Calculated properties

GaAl4P5 (space group #82) by GFN1-xTB (tight binding) → isotropic shear modulus μ (Hill approximation) 36.20 GPa, isotropic Young's modulus in the Voigt–Reuss–Hill (VRH) scheme 91.39 GPa, elastic tensor component C11 105.5 GPa, elastic tensor component C12 39.91 GPa, elastic tensor component C13 47.08 GPa, elastic tensor component C33 97.22 GPa
CaBaTe2 (space group #123) by PET-OMAD-S (machine-learned potential) → isotropic shear modulus μ (Hill approximation) 19.77 GPa, isotropic Young's modulus in the Voigt–Reuss–Hill (VRH) scheme 50.32 GPa, elastic tensor component C11 62.02 GPa, elastic tensor component C12 36.78 GPa, elastic tensor component C13 12.10 GPa, elastic tensor component C33 86.32 GPa